Computed values

crystal; system; functional; remark; work function [eV]
TaWS2Se2; sheet; WC; doubtful; 4.92
SSe5Sn2Ti; 2D form; PBE; doubtful; 5.65
Mo3S8Ta; 2D form; r²SCAN+rVV10; -; 6.00
SSeTi; 2D form, uniaxial strain of +3% in the sheet plane, transverse to the shortest primitive vector, no Poisson relaxation; RPBE; -; 5.34
HfPtSe10; sheet, on the lattice of HfZrSe10; PBEsol; doubtful; 5.11
Ga2STe2; 2D form, at the lattice parameters of Sb2STe2; PBEsol; doubtful; 6.06
NbSSe5Sn2; 2D form; PBEsol; doubtful; 5.40
S4TaW; 2D form, uniaxially strained in-plane by +0.75%, normal to a shortest lattice vector; PBE; -; 5.80